Crystal, Space group, System, Theory, Result
ZrC, Fm-3m, Mn_i migration, r2SCAN, Bader charge of Mn (in the lowest state) 0.67 e; magnetic moment of Mn (in the lowest state) 2.46 μB; relaxation volume (in the lowest state) 18.1 Å³; shortest Mn-C distance (in the lowest state) 1.97 Å; shortest Mn-Zr distance (in the lowest state) 2.38 Å
Ni2Si, Pnma, "vacancy-mediated manganese diffusion, Ni-site species + V_Ni pair, cell setting with b < a < c", r2SCAN, Bader charge of Mn (in the lowest state) 0.71 e; magnetic moment of Mn (in the lowest state) 3.32 μB; relaxation volume (in the lowest state) -0.9 Å³; shortest Mn-Si distance (in the lowest state) 2.47 Å; shortest Mn-Ni distance (in the lowest state) 2.54 Å
W, Im-3m, Mn substituting for W at the (112) coherent twin boundary, r2SCAN, Bader charge of Mn (on the site nearest the fault plane) 0.36 e; distance from Mn to its nearest atom (on the site nearest the fault plane) 2.743 Å; Bader charge of Mn (far from the fault) 0.37 e; distance from Mn to its nearest atom (far from the fault) 2.747 Å; relaxation volume (far from the fault) -2.2 Å³
PtAl2, Fm-3m, "vacancy-mediated manganese diffusion, substitutional on the Al site, paired with V_Al", r2SCAN, Bader charge of Mn (at the transition state) 0.82 e; magnetic moment of Mn (at the transition state) 4.00 μB; relaxation volume (at the transition state) -1.9 Å³; shortest Mn-Pt distance (at the transition state) 2.58 Å; shortest Mn-Al distance (at the transition state) 2.87 Å
TaN, P-62m, "Mn on Ta's site, the lowest of the inequivalent sites", r2SCAN, Bader charge of Mn 0.96 e; magnetic moment of Mn 3.61 μB; relaxation volume -1.7 Å³; shortest Mn-N distance 2.04 Å